At the HSE06 with spin-orbit coupling where it matters, averaged at 300 K, over all directions level, Ag2CdSiTe4 (I-42m, No. 121) shows an average hole effective mass (HSE06) of 0.43 mₑ.
At the DFT-r2SCAN level, Ruddlesden-Popper Cr2O7Sr3 shows an elastic shear modulus of 88 GPa and a Young's modulus of elasticity of 224 GPa.
According to DFT-r2SCAN, Cu15Zn4In (P4/mmm) has an elastic shear modulus of 48 GPa and a Young's modulus of elasticity of 129 GPa.
At the r²SCAN+rVV10 level, B2BaO7Sb2 (R32, No. 155) shows an elastic shear modulus of 38 GPa and a Young's modulus of elasticity of 99 GPa.
According to r²SCANh, PtSe (P42/mmc, No. 131) has a cell volume per atom of 22 Å³ per atom.
According to DFT-r2SCAN, AlCd2CuTe4 (I-42m, No. 121) has a formation enthalpy of -0.5 eV atom⁻¹.
At the r²SCAN+rVV10 level, Ag3InF7 (Cm) (remark: the magnetic order is undecided) shows a maximum local magnetic moment of 0.30 μB, a μ_0M of 0.08 T and a ferromagnetic stabilization energy relative to the lowest competing magnetic order of 2 meV per magnetic atom.
According to DFT-HSE06, Be2HP (R-3m, No. 166) has a calculated E_g^dir of 3.32 eV, a crystallographic density D_x of 1.73 g cm⁻³ and a ΔE vs. competing phases of 119 meV per atom.
At the RPBE level, the L12 Pt3Ti (111) surface (remark: on (111), O next to Ti, H to Pt and Ti) shows a RPBE energy barrier for H2O dissociation from the molecularly adsorbed state of 0.52 eV and a H2O dissociation TS energy (RPBE) of -0.016 eV.
At the DFT-r2SCAN level, FePd7 (Fm-3m) shows a mean energy for a set of vacant lattice sites of 1.27 eV.
According to r²SCAN+rVV10, SbTe2Y3 (Immm, No. 71) has a crystallographic density D_x of 6.11 g cm⁻³, a ΔE vs. competing phases of 5 meV per atom, an E_coh of 5.01 eV atom⁻¹ and a density of states at the Fermi level of 0.47 per eV per atom.
At the derived from HSE06, and from the study of self-trapping (r²SCAN+rVV10, with the carrier's self-interaction removed), with any spin-orbit correction level, lithium zinc germanate (Pc, No. 7) shows a calculated separation of the self-trapped hole level from the CBM (any SOC correction included in the gap) of 3.90 eV.
At the r²SCAN+rVV10 level, CRu3Th (Pm-3m, No. 221) shows an elastic shear modulus of 115 GPa and a Young's modulus of elasticity of 299 GPa.
At the DFT-r2SCAN level, the B2S4Sr (010) surface (P21/c, No. 14) shows an ionization potential of 5.9 eV.
According to HSEsol, AlB2BiO6 (C2, No. 5) has a calculated E_g^dir of 5.99 eV, a calculated SOC-corrected band gap of 5.25 eV, a crystallographic density D_x of 4.27 g cm⁻³ and a ΔE vs. competing phases of 52 meV per atom.
According to RPA, on RPBE's structures, the CaGeRh6Sb3 (0001) surface (P-6m2, No. 187) has a CO adsorption energy (RPA) of -2.14 eV.
According to r²SCAN+rVV10, SrPb3S4 (Pm-3m) has a cell volume per atom of 26 Å³ per atom.
According to DFT-r2SCAN, the (001) surface of Er2Ir2Al (Immm) (remark: on (001), C next to Er, H to Er and Ir) has a r²SCAN barrier height ΔE‡ for dissociating adsorbed CH4 of 1.03 eV, a r2SCAN CH4(g) dissociative chemisorption barrier of 0.905 eV, a r2SCAN energy of CH4 fragments coadsorbed on neighboring sites of 0.05 eV and an energy of the CH4 dissociation transition state with the r2SCAN functional of 0.91 eV.
At the DFT-r2SCAN level, GeRh4 (Cmmm, No. 65) shows a bulk modulus of 201 GPa.
According to DFT-r2SCAN, W11Ru4 (P42/mnm) has a mean energy for a set of vacant lattice sites of 2.58 eV.
At the DFT-r2SCAN level, MnPt5Ga (P4/mmm) shows a net magnetization of 0.6 μB per atom.
At the r²SCAN+rVV10 level, Cs3Bi (Fm-3m) shows a crystallographic density D_x of 5.14 g cm⁻³, a ΔE vs. competing phases of -106 meV per atom and an E_coh of 1.75 eV atom⁻¹. In the lab, it shows a density of 4.92 g/cm³ (β).
According to DFT-PBEsol, Fe2Ge2La (I4/mmm, No. 139) has a bulk modulus of 122 GPa.
At the DFT-HSE06 level, Mg3N4W (Pmn21, No. 31) shows a calculated E_g^dir of 4.98 eV.